{"formula": "Au9Ga2Bi", "sg": "P6/mmm", "xc": "rev-vdW-DF2", "density of electronic states g(E) within roughly 0.4 eV on either side of the Fermi level [states/eV per atom]": 0.301}
{"formula": "TaWMo2Ru2Pt2", "sg": "Cmmm", "xc": "OFR2", "density of electronic states g(E) within roughly 0.4 eV on either side of the Fermi level [states/eV per atom]": 0.664}
{"formula": "IrAl3", "sg": "P63/mmc", "case": "Ga substituting for Ir, 12.5% Ga", "xc": "hybrid DFT (HSE06)", "remark": "doubtful", "density of electronic states g(E) within roughly 0.4 eV on either side of the Fermi level [states/eV per atom]": 0.224}
{"formula": "CaMg14Hf", "sg": "P4/mmm", "case": "neutral Mg vacancy (site 4 of 5), 32-atom cell", "xc": "mTASK", "density of electronic states g(E) within roughly 0.4 eV on either side of the Fermi level [states/eV per atom]": 0.462}
{"formula": "Mo3Al8", "sg": "C2/m", "case": "Ti replacing Mo (12-fold site), 1 in 9", "xc": "r²SCAN+rVV10", "density of electronic states g(E) within roughly 0.4 eV on either side of the Fermi level [states/eV per atom]": 0.330}
{"formula": "LaGaAl", "sg": "P63/mmc", "case": "In substituting for Al, 1 in 8", "xc": "HSE12s", "density of electronic states g(E) within roughly 0.4 eV on either side of the Fermi level [states/eV per atom]": 0.467}
{"formula": "Ga2AlN2P", "sg": "P3m1", "case": "neutral Ga monovacancy (next to 1 N), 24-atom cell", "xc": "HISS", "density of electronic states g(E) within roughly 0.4 eV on either side of the Fermi level [states/eV per atom]": 0.095}
{"formula": "SrAu3Sn3", "sg": "Pmmn", "xc": "r²SCAN+SOC", "density of electronic states g(E) within roughly 0.4 eV on either side of the Fermi level [states/eV per atom]": 0.310}